Calculated properties

When hexagonal BaLiSb [P6_3/mmc] is calculated with r2SCAN+rVV10, the rms displacement along one axis at 298 K (Li) is 0.152 Å, the rms displacement along one axis at 298 K (Ba) is 0.112 Å and the rms displacement along one axis at 298 K (Sb) is 0.105 Å.
We ran DFT-r2SCAN on Na2Sb2(C2O4)F6 [C2/c] and found that its rms displacement along one axis at 298 K (Na) is 0.142 Å, its rms displacement along one axis at 298 K (Sb) is 0.119 Å, its rms displacement along one axis at 298 K (C) is 0.134 Å, its rms displacement along one axis at 298 K (O) is 0.160 Å and its rms displacement along one axis at 298 K (F) is 0.164 Å.
When orthorhombic CdDyCsTe3 [Cmcm] is calculated with r2SCAN+rVV10, the rms displacement along one axis at 298 K (Cs) is 0.160 Å, the rms displacement along one axis at 298 K (Dy) is 0.115 Å, the rms displacement along one axis at 298 K (Cd) is 0.134 Å and the rms displacement along one axis at 298 K (Te) is 0.118 Å.
We ran DFT-r2SCAN on orthorhombic PdGeS [Pca2_1] and found that its rms displacement along one axis at 298 K (Pd) is 0.065 Å, its rms displacement along one axis at 298 K (Ge) is 0.072 Å and its rms displacement along one axis at 298 K (S) is 0.071 Å.
We ran DFT-r2SCAN on rhombohedral IrY3O6 [R-3] and found that its rms displacement along one axis at 298 K (Y) is 0.070 Å, its rms displacement along one axis at 298 K (Ir) is 0.057 Å and its rms displacement along one axis at 298 K (O) is 0.082 Å.
We ran DFT-r2SCAN on tetragonal NiLaSi [I4_1md] and found that its rms displacement along one axis at 298 K (La) is 0.093 Å, its rms displacement along one axis at 298 K (Ni) is 0.096 Å and its rms displacement along one axis at 298 K (Si) is 0.092 Å.
We ran DFT-r2SCAN on tetragonal VHfGe [P4/nmm] and found that its rms displacement along one axis at 298 K (Hf) is 0.060 Å, its rms displacement along one axis at 298 K (V) is 0.065 Å and its rms displacement along one axis at 298 K (Ge) is 0.063 Å.
We ran DFT-r2SCAN on triclinic Sm2ZnS2O14Te2 [P-1] and found that its rms displacement along one axis at 298 K (Sm) is 0.084 Å, its rms displacement along one axis at 298 K (Zn) is 0.094 Å, its rms displacement along one axis at 298 K (Te) is 0.088 Å, its rms displacement along one axis at 298 K (S) is 0.089 Å and its rms displacement along one axis at 298 K (O) is 0.114 Å.
We ran r2SCAN+rVV10 on Ba2MnZrSe5 [Cmc21] and found that its rms displacement along one axis at 298 K (Ba) is 0.112 Å, its rms displacement along one axis at 298 K (Mn) is 0.124 Å, its rms displacement along one axis at 298 K (Zr) is 0.109 Å and its rms displacement along one axis at 298 K (Se) is 0.107 Å.
We ran r2SCAN+U on trigonal Ti2CoSr3O9 [P-3m1] and found that its rms displacement along one axis at 298 K (Sr) is 0.076 Å, its rms displacement along one axis at 298 K (Co) is 0.048 Å, its rms displacement along one axis at 298 K (Ti) is 0.060 Å and its rms displacement along one axis at 298 K (O) is 0.083 Å.
We ran DFT-r2SCAN on monoclinic SrP2 [P2_1/c] and found that its rms displacement along one axis at 298 K (Sr) is 0.113 Å and its rms displacement along one axis at 298 K (P) is 0.108 Å.
When tetragonal SnMnAg2Te4 [I-42m] is calculated with r2SCAN+rVV10, the rms displacement along one axis at 298 K (Ag) is 0.194 Å, the rms displacement along one axis at 298 K (Mn) is 0.149 Å, the rms displacement along one axis at 298 K (Sn) is 0.127 Å and the rms displacement along one axis at 298 K (Te) is 0.145 Å.
When tetragonal InMn2AgS4 [I-42m] is calculated with DFT-r2SCAN, the rms displacement along one axis at 298 K (Ag) is 0.171 Å, the rms displacement along one axis at 298 K (Mn) is 0.124 Å, the rms displacement along one axis at 298 K (In) is 0.118 Å and the rms displacement along one axis at 298 K (S) is 0.119 Å.
When cubic Cs2TeI6 [Fm-3m] is calculated with r2SCAN+rVV10, the rms displacement along one axis at 298 K (Cs) is 0.215 Å, the rms displacement along one axis at 298 K (Te) is 0.150 Å and the rms displacement along one axis at 298 K (I) is 0.203 Å.
When Ni2SiO4 spinel is calculated with r2SCAN+U, the rms displacement along one axis at 298 K (Ni) is 0.060 Å, the rms displacement along one axis at 298 K (Si) is 0.053 Å and the rms displacement along one axis at 298 K (O) is 0.064 Å.
We ran DFT-r2SCAN on tetragonal IrMgSr2O6 [I4/m] and found that its rms displacement along one axis at 298 K (Sr) is 0.087 Å, its rms displacement along one axis at 298 K (Mg) is 0.068 Å, its rms displacement along one axis at 298 K (Ir) is 0.053 Å and its rms displacement along one axis at 298 K (O) is 0.098 Å.
We ran DFT-r2SCAN on monoclinic Sr2AgB2O6 [C2/m] and found that its rms displacement along one axis at 298 K (Ag) is 0.090 Å, its rms displacement along one axis at 298 K (Sr) is 0.096 Å, its rms displacement along one axis at 298 K (B) is 0.091 Å and its rms displacement along one axis at 298 K (O) is 0.109 Å.
When AgMn2InSe4 [I-42m] is calculated with r2SCAN+rVV10, the rms displacement along one axis at 298 K (Ag) is 0.188 Å, the rms displacement along one axis at 298 K (Mn) is 0.140 Å, the rms displacement along one axis at 298 K (In) is 0.132 Å and the rms displacement along one axis at 298 K (Se) is 0.133 Å.
When orthorhombic SnSrBa [Pnma] is calculated with DFT-r2SCAN, the rms displacement along one axis at 298 K (Ba) is 0.139 Å, the rms displacement along one axis at 298 K (Sr) is 0.125 Å and the rms displacement along one axis at 298 K (Sn) is 0.121 Å.
We ran DFT-r2SCAN on monoclinic Mg2Se3O8 [C2/c] and found that its rms displacement along one axis at 298 K (Mg) is 0.093 Å, its rms displacement along one axis at 298 K (Se) is 0.098 Å and its rms displacement along one axis at 298 K (O) is 0.106 Å.
We ran r2SCAN+U+rVV10 on monoclinic MnRa2Cl6 [P2_1/c] and found that its rms displacement along one axis at 298 K (Ra) is 0.128 Å, its rms displacement along one axis at 298 K (Mn) is 0.132 Å and its rms displacement along one axis at 298 K (Cl) is 0.142 Å.
When La3MnGaSe7 [P63] is calculated with r2SCAN+rVV10, the rms displacement along one axis at 298 K (La) is 0.100 Å, the rms displacement along one axis at 298 K (Mn) is 0.109 Å, the rms displacement along one axis at 298 K (Ga) is 0.100 Å and the rms displacement along one axis at 298 K (Se) is 0.098 Å.
We ran DFT-r2SCAN on cubic Bi5La3O12 [I-43m] and found that its rms displacement along one axis at 298 K (La) is 0.083 Å, its rms displacement along one axis at 298 K (Bi) is 0.082 Å and its rms displacement along one axis at 298 K (O) is 0.104 Å.
When osbornite (TiN) is calculated with DFT-r2SCAN, the rms displacement along one axis at 298 K (Ti) is 0.057 Å and the rms displacement along one axis at 298 K (N) is 0.057 Å.
We ran DFT-r2SCAN on cubic Ti8ON7 [Fm-3m] and found that its rms displacement along one axis at 298 K (Ti) is 0.056 Å, its rms displacement along one axis at 298 K (O) is 0.064 Å and its rms displacement along one axis at 298 K (N) is 0.057 Å.
When GaAlO3 [Pna21] is calculated with DFT-r2SCAN, the rms displacement along one axis at 298 K (Ga) is 0.060 Å, the rms displacement along one axis at 298 K (Al) is 0.064 Å and the rms displacement along one axis at 298 K (O) is 0.070 Å.
We ran DFT-r2SCAN on β-Zn3As2O6 and found that its rms displacement along one axis at 298 K (Zn) is 0.110 Å, its rms displacement along one axis at 298 K (As) is 0.103 Å and its rms displacement along one axis at 298 K (O) is 0.123 Å.
We ran DFT-r2SCAN on orthorhombic TiTb2O5 and found that its rms displacement along one axis at 298 K (Tb) is 0.063 Å, its rms displacement along one axis at 298 K (Ti) is 0.059 Å and its rms displacement along one axis at 298 K (O) is 0.078 Å.
When tetragonal Ba3SiS5 [I4/mcm] is calculated with r2SCAN+rVV10, the rms displacement along one axis at 298 K (Ba) is 0.107 Å, the rms displacement along one axis at 298 K (Si) is 0.089 Å and the rms displacement along one axis at 298 K (S) is 0.117 Å.
We ran DFT-r2SCAN on cubic HfBa6O8 [Fm-3m] and found that its rms displacement along one axis at 298 K (Ba) is 0.106 Å, its rms displacement along one axis at 298 K (Hf) is 0.067 Å and its rms displacement along one axis at 298 K (O) is 0.097 Å.
We ran DFT-r2SCAN on pyrochlore Ta2Cd2O7 and found that its rms displacement along one axis at 298 K (Cd) is 0.110 Å, its rms displacement along one axis at 298 K (Ta) is 0.068 Å and its rms displacement along one axis at 298 K (O) is 0.093 Å.
We ran DFT-r2SCAN on 10H-ZnS [P63mc] and found that its rms displacement along one axis at 298 K (Zn) is 0.103 Å and its rms displacement along one axis at 298 K (S) is 0.090 Å.